* monoclinic zirconium(IV) oxide, Fe_Zr, net spin 5 μB at charge -1 and 4 μB at charge -2: DD-r2SCAN (remark: the host also self-traps holes; such values missed their lab check) vertical emission energy if radiative (hole capture at charge -2) 2.99 eV, vertical photoionization energy (hole release from charge -1) 4.94 eV
* low quartz (silicon(IV) oxide), (C_O + K_i) complex, net spin 1 μB at charge 0 and 0 μB at charge -1: HISS (remark: such values missed their lab check) vertical emission energy if radiative (electron capture at charge 0) 2.73 eV, vertical photoionization energy (electron release from charge -1) 5.21 eV, vertical emission energy if radiative (hole capture at charge -1) 3.77 eV, vertical photoionization energy (hole release from charge 0) 6.24 eV
* 3C-SiC [F-43m], Si on C's site, net spin 1 μB at charge +1 and 0 μB at charge 0: DD-r2SCAN (remark: such values missed their lab check) vertical emission energy if radiative (electron capture at charge +1) 1.75 eV, vertical photoionization energy (electron release from charge 0) 2.44 eV, vertical emission energy if radiative (hole capture at charge 0) 0.16 eV, vertical photoionization energy (hole release from charge +1) 0.85 eV
* monoclinic hafnium(IV) oxide [No. 14], (Ca_Hf + V_O) complex, on the O site with 3 Hf neighbours at a mean 2.08 Å, net spin 1 μB at charge +1 and 0 μB at charge 0: DD-r2SCAN (remark: one charge is never the lowest (negative U); such values missed their lab check) vertical emission energy if radiative (electron capture at charge +1) 4.06 eV
* beta-gallium sesquioxide [No. 12], Se_O, on the O site with 3 Ga neighbours at a mean 1.91 Å, net spin 0 μB at charge +4 and 1 μB at charge +3, in a metastable form at charge +4: r2SCAN (remark: it has rearranged away from the named sites; one charge is never the lowest (negative U); an unsure charge correction; such energies were too low in their lab check) vertical emission energy if radiative (electron capture at charge +4) 0.53 eV
* diamond cubic Si [Fd-3m], Al on Si's site next to Se on Si's site, net spin 0 μB at charge +1 and 1 μB at charge 0: r2SCAN (remark: such energies were too low in their lab check) vertical emission energy if radiative (electron capture at charge +1) 0.15 eV, vertical photoionization energy (electron release from charge 0) 0.22 eV, vertical emission energy if radiative (hole capture at charge 0) 0.55 eV, vertical photoionization energy (hole release from charge +1) 0.63 eV
* α-aluminum(III) oxide [No. 167], Mo_Al, net spin 3 μB at charge 0 and 2 μB at charge -1: DD-r2SCAN (remark: such values missed their lab check) vertical emission energy if radiative (electron capture at charge 0) 1.14 eV, vertical photoionization energy (electron release from charge -1) 3.57 eV, vertical emission energy if radiative (hole capture at charge -1) 6.58 eV, vertical photoionization energy (hole release from charge 0) 9.01 eV
* A-lanthanum sesquioxide, Cu_La, net spin 1 μB at charge +1 and 0 μB at charge 0: HSE06 (remark: it has rearranged away from the named sites; the same atoms are lower as another defect; such energies were too low in their lab check) vertical emission energy if radiative (electron capture at charge +1) 3.42 eV